PtAl8 (I4/mmm), neutral He interstitial, 27-atom cell, Al-rich by GGA-PBEsol -> formation energy 3.53 eV